Calculated properties

Cu Σ3(112) with substitutional S at the expanded GB site by r2SCAN (CP2K, on a learned potential's structure, mesh ang: 28, transmission mesh ang: 130) => area-specific resistance 0.912 fΩ m²
Σ3(111) Cu bicrystal with O inserted at grain-boundary interstitial site 1 (2× supercell) by LDA (CP2K, on a learned potential's structure, mesh ang: 28, transmission mesh ang: 130) => area-specific resistance 1.113 fΩ m²
Σ17(334) boundary in molybdenum missing its tightly packed atom by r2SCAN (our DFT code, on a learned potential's structure, lead ang: 30, mesh ang: 28, transmission mesh ang: 130) => area-specific resistance 0.699 fΩ m²
Cu Σ3(112) grain boundary by LDA (CP2K, on a learned potential's structure, mesh ang: 28, transmission mesh ang: 130) => area-specific resistance 0.106 fΩ m²